Simulation summary

Within r2SCAN + SOC, C14H10N6O4Zn [Cc] is found to have a valence-band spin splitting Δ_v of 0.00 meV and a conduction-electron spin splitting of 0.00 meV.
Within r2SCAN, BaAg2SnF8 [P2/m] is found to have a modulus of rigidity of 13.6 GPa, an E-modulus of 36.9 GPa, a negative ratio of transverse to axial strain of 0.35, a D_calc of 5.38 g cm⁻³, a B of 34.7 GPa and an A_U of 2.4.
Ba4CoOs2O12 [R-3m] was studied in HSE06, where its calculated lowest direct bandgap equals 0.74 eV.
Within r2SCAN+rVV10, the 121Sb Mössbauer spectrum of Y4SbTe3 [Pm-3m] is found to have a chemical isomer shift of antimony with respect to InSb of 1.75 mm/s and an antimony nuclear quadrupole coupling e²Qq of 0.00 mm/s.
LiSrHg2F8 [P-1] was studied in HSE06, where its largest magnitude of the magnetisation integrated over one Hg-centred atomic sphere equals 0.16 Bohr magnetons and its largest magnitude of the magnetisation integrated over one F-centred atomic sphere equals 0.14 Bohr magnetons.
Within r2SCAN shifted to the HSE06 gap, CaGa2S4 [Fddd] is found to have an optical absorption edge at 1 μm⁻¹ (direct transitions only) of 4.36 eV, a calculated absorption onset relative to the band gap of 0.41 eV, an optical absorption edge at 10 μm⁻¹ (direct transitions only) of 4.66 eV, an α_dir(589 nm) of 0.00 per μm and an ideal solar cell efficiency η (thickness L = 0.5 μm, direct absorption) of 0.0 %.
Within HSE06, K2Ag2TiS4 [P4_2/mcm] is found to have a calculated band gap of 2.30 eV.
K3FeO4 [Pnma] was studied in r2SCAN+U, where its Fe magnetic moment equals 2.29 Bohr magnetons.
Within r2SCAN, FeCo3Ga4 [P4/mmm] is found to have a d_NN(Co–Ga) of 2.47 angstrom and a d_NN(Fe–Ga) of 2.57 angstrom.
C2H3CuN4S [P21/c] was studied in HSE06, where its calculated band gap equals 3.62 eV.
Within r2SCAN, MgRuBi [I4/mmm] is found to have a Re ε_r at 633 nm wavelength of 12 and an ε″(633 nm) of 24.
Zr2Cu2GeSiP2 [P-4m2] was studied in r2SCAN (remark: metallic, and in good metals electrons carry most of the heat), where its electronic thermal conductivity from the Wiedemann–Franz law at room temperature equals 45 W m⁻¹ K⁻¹, its B/G ratio equals 1.52, its longitudinal sound velocity v_L equals 6.48 km/s, its transverse wave speed c_T equals 3.83 km/s, its average speed of sound equals 4.25 km/s, its Debye temperature (Θ_D) equals 508 K and its glass limit of κ_lat equals 1.3 W m⁻¹ K⁻¹.